## NaGeCl3 (R3c), v_Cl^× center, 30-site supercell, all Δμ = 0 relative to the elemental phases
HSE06 results
remark: doubtful: it includes the strain energy of another functional's geometry
defect formation energy: 3.1 eV

## SrNa2O2 (P-3m1), v_Sr^× center, 45-site supercell, all Δμ = 0 relative to the elemental phases
LAK results
remark: doubtful: it includes the strain energy of another functional's geometry
defect formation energy: 7.9 eV

## cubic caesium cadmium chloride (Pm-3m), H_i^× center, 35-site supercell, all Δμ = 0 relative to the elemental phases
HSE06 results
remark: doubtful: it includes the strain energy of another functional's geometry
defect formation energy: 2.2 eV

## Sn4AuK3 (Pmmn), v_Au^× center, 32-site supercell, all Δμ = 0 relative to the elemental phases
r2SCAN+rVV10 results
defect formation energy: 1.3 eV

## Sn3Ge5 (Cm), v_Sn^× center (site 3 of 3), Ge-rich limit, 32-atom supercell
mBEEF results
remark: doubtful: it includes the strain energy of another functional's geometry
defect formation energy: 2.7 eV

## Ag2PbGeS4 (Ama2), neutral Ge-on-Pb antisite, 32-atom cell, from the pure elements
PBEsol results
defect formation energy: 0.9 eV

## Co2Sc (Fd-3m), v_Sc^× center, Sc-rich limit, 24-atom supercell
LDA results
remark: doubtful: it includes the strain energy of another functional's geometry
defect formation energy: 3.8 eV

## V2Nb3HfN6 (P3m1), Va_N^× center (site 1 of 6), 48-site supercell, all Δμ = 0 relative to the elemental phases
r2SCAN+D3(BJ)-ATM+SOC results
defect formation energy: 2.7 eV

## GeO2 (I-42d), neutral He interstitial, 24-atom cell, Ge-rich
r2SCAN results
defect formation energy: 0.3 eV

## Mg3MoO6 (R-3), neutral Mg interstitial, 40-atom cell, from the pure elements
r2SCAN+rVV10 results
remark: doubtful: it includes the strain energy of another functional's geometry
defect formation energy: -0.9 eV

## ZrPbTl2S4 (C2/c), H_i^× center, 32-site supercell, all Δμ = 0 relative to the elemental phases
HSE06 results
remark: doubtful: it includes the strain energy of another functional's geometry
defect formation energy: 1.7 eV

## Ir3Ta2Mg2 (R-3m), v_Ir^× center (14-fold site), 28-site supercell, all Δμ = 0 relative to the elemental phases
HSE06 results
remark: doubtful: it includes the strain energy of another functional's geometry
defect formation energy: 2.4 eV